Simulation summary

With r2SCAN + spin-orbit coupling, we obtain for LuPdAs (P-62m) (remark: The undoped crystal's own electrons and holes change the coefficient by 10 μV/K or more up to 10²⁰ per cm³ at 300 K, up to 10²¹ at 600 K and up to 10²¹ at 900 K, and the second set's often at heavier doping and lower temperature too. Those values, of which some even have their sign reversed, hang on the overlap, and on giving electrons and holes the same relaxation time. r2SCAN can close a real gap. HSE06 gives these bands no gap) an intrinsic carrier density at 300 K of 1.7e+20 cm^-3, an intrinsic carrier density at 600 K of 2.6e+20 cm^-3 and an intrinsic carrier density at 900 K of 3.7e+20 cm^-3.
With HSE06 + spin-orbit coupling, we obtain for P-phase copper(I) tetrathiomolybdate an intrinsic carrier density at 900 K of 4e+15 cm^-3.
Calculations on Ba3Si4P6 (P21/m, monoclinic) with r2SCAN + spin-orbit coupling (remark: The undoped crystal's own electrons and holes change the coefficient by 10 μV/K or more up to 10¹⁹ per cm³ at 900 K, and the second set's often at heavier doping and lower temperature too. Those values hang on the gap, and on giving electrons and holes the same relaxation time. r2SCAN usually makes a gap too narrow. HSE06 gives these bands a gap of 1.08 eV) yield an intrinsic carrier density at 600 K of 5.3e+16 cm^-3 and an intrinsic carrier density at 900 K of 1.1e+18 cm^-3.
Calculations on Ag3AsO4 (R3c) with r2SCAN + spin-orbit coupling (remark: The undoped crystal's own electrons and holes change the coefficient by 10 μV/K or more up to 10¹⁸ per cm³ at 300 K, up to 10²⁰ at 600 K and up to 10²⁰ at 900 K, and the second set's often at heavier doping and lower temperature too. Those values, of which some even have their sign reversed, hang on the gap, and on giving electrons and holes the same relaxation time. r2SCAN usually makes a gap too narrow. HSE06 gives these bands a gap of 1.40 eV) yield an intrinsic carrier density at 300 K of 3.8e+16 cm^-3, an intrinsic carrier density at 600 K of 4.1e+18 cm^-3 and an intrinsic carrier density at 900 K of 2.4e+19 cm^-3.
Calculations on Sn3PbTe4 (Pm-3m, cubic) with HSE06 + spin-orbit coupling yield an intrinsic carrier density at 300 K of 5.7e+18 cm^-3, an intrinsic carrier density at 600 K of 1.1e+19 cm^-3 and an intrinsic carrier density at 900 K of 2.2e+19 cm^-3.
With r2SCAN + spin-orbit coupling, we obtain for Ag2SrBaS2F2 (P4mm, tetragonal) an intrinsic carrier density at 900 K of 2e+15 cm^-3.
With r2SCAN + spin-orbit coupling, we obtain for Sc2CaSe4 (P2/m, monoclinic) (remark: The undoped crystal's own electrons and holes change the coefficient by 10 μV/K or more up to 10¹⁸ per cm³ at 900 K, and the second set's often at heavier doping and lower temperature too. Those values hang on the gap, and on giving electrons and holes the same relaxation time. r2SCAN usually makes a gap too narrow. HSE06 gives these bands a gap of 1.42 eV) an intrinsic carrier density at 600 K of 5.8e+15 cm^-3 and an intrinsic carrier density at 900 K of 2.6e+17 cm^-3.
With r2SCAN + spin-orbit coupling, we obtain for Pd4Hf3As4 (Pm, monoclinic) (remark: The undoped crystal's own electrons and holes change the coefficient by 10 μV/K or more up to 10²⁰ per cm³ at 300 K, up to 10²⁰ at 600 K and up to 10²¹ at 900 K, and the second set's often at heavier doping and lower temperature too. Those values, of which some even have their sign reversed, hang on the overlap, and on giving electrons and holes the same relaxation time. r2SCAN can close a real gap. HSE06 gives these bands no gap) an intrinsic carrier density at 300 K of 1.6e+20 cm^-3, an intrinsic carrier density at 600 K of 2.2e+20 cm^-3 and an intrinsic carrier density at 900 K of 3.2e+20 cm^-3.
Calculations on BiSb3Te3S3 (Cm, monoclinic) with r2SCAN + spin-orbit coupling (remark: The undoped crystal's own electrons and holes change the coefficient by 10 μV/K or more up to 10¹⁸ per cm³ at 300 K, up to 10¹⁹ at 600 K and up to 10¹⁹ at 900 K, and the second set's often at heavier doping and lower temperature too. Those values, of which some even have their sign reversed, hang on the gap, and on giving electrons and holes the same relaxation time. r2SCAN usually makes a gap too narrow. HSE06 gives these bands a gap of 0.27 eV) yield an intrinsic carrier density at 300 K of 1.1e+17 cm^-3, an intrinsic carrier density at 600 K of 1.6e+18 cm^-3 and an intrinsic carrier density at 900 K of 7.1e+18 cm^-3.
Calculations on ErLiGe (P-62m, hexagonal) with HSE06 yield an intrinsic carrier density at 300 K of 4.5e+19 cm^-3, an intrinsic carrier density at 600 K of 7.1e+19 cm^-3 and an intrinsic carrier density at 900 K of 1.1e+20 cm^-3.
With r2SCAN + spin-orbit coupling, we obtain for In2ZnCu2S5 (Cm, monoclinic) (remark: The undoped crystal's own electrons and holes change the coefficient by 10 μV/K or more up to 10¹⁹ per cm³ at 600 K and up to 10²⁰ at 900 K, and the second set's often at heavier doping and lower temperature too. Those values, of which some even have their sign reversed, hang on the gap, and on giving electrons and holes the same relaxation time. r2SCAN usually makes a gap too narrow. HSE06 gives these bands a gap of 1.17 eV) an intrinsic carrier density at 300 K of 1.9e+16 cm^-3, an intrinsic carrier density at 600 K of 1e+18 cm^-3 and an intrinsic carrier density at 900 K of 5.3e+18 cm^-3.
Calculations on hafnium(IV) sulfide (Fd-3m, cubic) with r2SCAN + spin-orbit coupling (remark: The undoped crystal's own electrons and holes change the coefficient by 10 μV/K or more up to 10¹⁸ per cm³ at 900 K, and the second set's often at heavier doping and lower temperature too. Those values hang on the gap, and on giving electrons and holes the same relaxation time. r2SCAN usually makes a gap too narrow. HSE06 gives these bands a gap of 1.37 eV) yield an intrinsic carrier density at 600 K of 1.2e+16 cm^-3 and an intrinsic carrier density at 900 K of 4.4e+17 cm^-3.
With r2SCAN + spin-orbit coupling, we obtain for C16H8Cl2Cu2N4O2 (P-1) (remark: The undoped crystal's own electrons and holes change the coefficient by 10 μV/K or more up to 10¹⁹ per cm³ at 300 K, up to 10²⁰ at 600 K and up to 10²¹ at 900 K, and the second set's often at heavier doping and lower temperature too. Those values hang on the gap, and on giving electrons and holes the same relaxation time. r2SCAN usually makes a gap too narrow. HSE06 gives these bands a gap of 0.80 eV; The holes are so heavy that they may hop rather than move in bands, which the calculation assumes) an intrinsic carrier density at 300 K of 4.3e+18 cm^-3, an intrinsic carrier density at 600 K of 9.9e+19 cm^-3 and an intrinsic carrier density at 900 K of 3.1e+20 cm^-3.
With r2SCAN + spin-orbit coupling, we obtain for niobium diphosphide (C2/m, monoclinic) (remark: The undoped crystal's own electrons and holes change the coefficient by 10 μV/K or more up to 10²⁰ per cm³ at 300 K, up to 10²¹ at 600 K and up to 10²¹ at 900 K, and the second set's often at heavier doping and lower temperature too. Those values, of which some even have their sign reversed, hang on the overlap, and on giving electrons and holes the same relaxation time. r2SCAN can close a real gap. HSE06 gives these bands no gap) an intrinsic carrier density at 300 K of 7.5e+19 cm^-3, an intrinsic carrier density at 600 K of 1.2e+20 cm^-3 and an intrinsic carrier density at 900 K of 1.9e+20 cm^-3.
With r2SCAN + spin-orbit coupling, we obtain for Bi2Te3-type indium sesquitelluride (remark: The undoped crystal's own electrons and holes change the coefficient by 10 μV/K or more up to 10²¹ per cm³ at 300 K, up to 10²¹ at 600 K and up to 10²¹ at 900 K, and the second set's often at heavier doping and lower temperature too. Those values hang on the overlap, and on giving electrons and holes the same relaxation time. r2SCAN can close a real gap. HSE06 gives these bands no gap) an intrinsic carrier density at 300 K of 7.6e+20 cm^-3, an intrinsic carrier density at 600 K of 7.9e+20 cm^-3 and an intrinsic carrier density at 900 K of 8.5e+20 cm^-3.
Calculations on La2GeI2 (R-3m, rhombohedral) with HSE06 + spin-orbit coupling yield an intrinsic carrier density at 300 K of 4.3e+14 cm^-3, an intrinsic carrier density at 600 K of 5.3e+17 cm^-3 and an intrinsic carrier density at 900 K of 7.7e+18 cm^-3.
With HSE06 + spin-orbit coupling, we obtain for La4N2S3 (Pnnm, orthorhombic) an intrinsic carrier density at 900 K of 8.6e+14 cm^-3.
Calculations on Ga4BiAs3 (Amm2) with HSE06 + spin-orbit coupling yield an intrinsic carrier density at 300 K of 1.3e+18 cm^-3, an intrinsic carrier density at 600 K of 5.8e+18 cm^-3 and an intrinsic carrier density at 900 K of 1.3e+19 cm^-3.
Calculations on copper magnesium tin selenide (P-42m, tetragonal) with r2SCAN + spin-orbit coupling (remark: The undoped crystal's own electrons and holes change the coefficient by 10 μV/K or more up to 10²⁰ per cm³ at 300 K, up to 10²¹ at 600 K and up to 10²¹ at 900 K, and the second set's often at heavier doping and lower temperature too. Those values, of which some even have their sign reversed, hang on the overlap, and on giving electrons and holes the same relaxation time. r2SCAN can close a real gap. HSE06 gives these bands a gap of 0.40 eV) yield an intrinsic carrier density at 300 K of 3.8e+19 cm^-3, an intrinsic carrier density at 600 K of 6.3e+19 cm^-3 and an intrinsic carrier density at 900 K of 1e+20 cm^-3.
Calculations on CuBSeS (Cc) with r2SCAN + spin-orbit coupling yield an intrinsic carrier density at 900 K of 2.1e+15 cm^-3.
Calculations on PdBi2O4 (P4/ncc, tetragonal) with r2SCAN + spin-orbit coupling (remark: The undoped crystal's own electrons and holes change the coefficient by 10 μV/K or more up to 10¹⁹ per cm³ at 300 K, up to 10²⁰ at 600 K and up to 10²⁰ at 900 K, and the second set's often at heavier doping and lower temperature too. Those values hang on the gap, and on giving electrons and holes the same relaxation time. r2SCAN usually makes a gap too narrow. HSE06 gives these bands a gap of 1.43 eV) yield an intrinsic carrier density at 300 K of 1.1e+18 cm^-3, an intrinsic carrier density at 600 K of 2.5e+19 cm^-3 and an intrinsic carrier density at 900 K of 8.2e+19 cm^-3.
With HSE06 + spin-orbit coupling, we obtain for Ga7Cs (R-3m, rhombohedral) an intrinsic carrier density at 300 K of 5.7e+20 cm^-3, an intrinsic carrier density at 600 K of 5.8e+20 cm^-3 and an intrinsic carrier density at 900 K of 6e+20 cm^-3.
With r2SCAN + spin-orbit coupling, we obtain for PbMgLi2 (Fm-3m, cubic) (remark: The undoped crystal's own electrons and holes change the coefficient by 10 μV/K or more up to 10²¹ per cm³ at 300 K, up to 10²¹ at 600 K and up to 10²¹ at 900 K, and the second set's often at heavier doping and lower temperature too. Those values hang on the overlap, and on giving electrons and holes the same relaxation time. r2SCAN can close a real gap. HSE06 gives these bands no gap) an intrinsic carrier density at 300 K of 2.8e+21 cm^-3, an intrinsic carrier density at 600 K of 2.8e+21 cm^-3 and an intrinsic carrier density at 900 K of 2.8e+21 cm^-3.
Calculations on LaTeCl (P4/nmm, tetragonal) with r2SCAN + spin-orbit coupling (remark: The undoped crystal's own electrons and holes change the coefficient by 10 μV/K or more up to 10¹⁹ per cm³ at 900 K, and the second set's often at heavier doping and lower temperature too. Those values hang on the gap, and on giving electrons and holes the same relaxation time. r2SCAN usually makes a gap too narrow. HSE06 gives these bands a gap of 0.89 eV) yield an intrinsic carrier density at 600 K of 4.7e+16 cm^-3 and an intrinsic carrier density at 900 K of 8.9e+17 cm^-3.
Calculations on Zn2TeSe (P-4m2) with r2SCAN + spin-orbit coupling yield an intrinsic carrier density at 900 K of 5.7e+15 cm^-3.
With r2SCAN + spin-orbit coupling, we obtain for ZnCu2GeTe4 (I-4, tetragonal) (remark: The undoped crystal's own electrons and holes change the coefficient by 10 μV/K or more up to 10²⁰ per cm³ at 300 K, up to 10²⁰ at 600 K and up to 10²⁰ at 900 K, and the second set's often at heavier doping and lower temperature too. Those values, of which some even have their sign reversed, hang on the overlap, and on giving electrons and holes the same relaxation time. r2SCAN can close a real gap. HSE06 gives these bands a gap of 0.37 eV) an intrinsic carrier density at 300 K of 2.1e+19 cm^-3, an intrinsic carrier density at 600 K of 4e+19 cm^-3 and an intrinsic carrier density at 900 K of 7.3e+19 cm^-3.
Calculations on RuTaP (Pnma, orthorhombic) with HSE06 + spin-orbit coupling yield an intrinsic carrier density at 300 K of 8.1e+20 cm^-3, an intrinsic carrier density at 600 K of 8.8e+20 cm^-3 and an intrinsic carrier density at 900 K of 1e+21 cm^-3.
Calculations on U3BaK4O12 (Im-3m, cubic) with r2SCAN + spin-orbit coupling yield an intrinsic carrier density at 900 K of 3.1e+16 cm^-3.
With r2SCAN + spin-orbit coupling, we obtain for 3R-RhCuO2 (remark: The undoped crystal's own electrons and holes change the coefficient by 10 μV/K or more up to 10¹⁹ per cm³ at 900 K, and the second set's often at heavier doping and lower temperature too. Those values, of which some even have their sign reversed, hang on the gap, and on giving electrons and holes the same relaxation time. r2SCAN usually makes a gap too narrow. HSE06 gives these bands a gap of 2.26 eV) an intrinsic carrier density at 600 K of 3.5e+16 cm^-3 and an intrinsic carrier density at 900 K of 1.5e+18 cm^-3.
With HSE06 + spin-orbit coupling, we obtain for HfScCuS4 (Imma, orthorhombic) an intrinsic carrier density at 600 K of 5.4e+15 cm^-3 and an intrinsic carrier density at 900 K of 2.1e+17 cm^-3.
With HSE06 + spin-orbit coupling, we obtain for LaCuMgSe3 (P21/m) an intrinsic carrier density at 900 K of 8.2e+15 cm^-3.
With r2SCAN + spin-orbit coupling, we obtain for tungsten(IV) telluride (R3m, rhombohedral) (remark: The undoped crystal's own electrons and holes change the coefficient by 10 μV/K or more up to 10¹⁹ per cm³ at 900 K, and the second set's often at heavier doping and lower temperature too. Those values hang on the gap, and on giving electrons and holes the same relaxation time. r2SCAN usually makes a gap too narrow. HSE06 gives these bands a gap of 0.96 eV) an intrinsic carrier density at 600 K of 6.1e+16 cm^-3 and an intrinsic carrier density at 900 K of 1.6e+18 cm^-3.